DFT results

Formula & Symmetry & Case & Method & Electronic density of states near the Fermi level (within about 0.2 eV) [states/eV per atom] \\
\hline
IrPt & C2/m & (100) surface, 13.5 Å film & DFT (PBE) & 1.424 \\
(001) B1 HfN surface & - & 13.5 Å thick layer & r²SCAN+SOC & 0.258 \\
(010) B33 ZrNi surface & Cmcm & 9.9 Å thick layer & r2SCAN meta-GGA & 0.771 \\
Ag2In & R-3m & (11-20) surface, 6.3 Å film & DFT (PBE) & 0.439 \\